Simulation summary

compound & system & theory & remark & ²⁷Al Fermi contact coupling A_iso [MHz] & ²⁷Al anisotropic hyperfine constant b (A∥ = a + 2b) [MHz] \\
\hline
AlN & substitutional Be impurity at the Al site next to a substitutional C impurity at the N site (Be_Al–C_N), charge +1, spin 1/2, about Cs symmetry, nucleus: Al with 4 N at 1.88 to 1.90 Å, 4.93 Å from the atom with the most spin, mean of 2 alike & r²SCAN on HSE06 geometries & this charge is never the stable one; the isotropic part lacks core polarization & 8.30 & 1.18 \\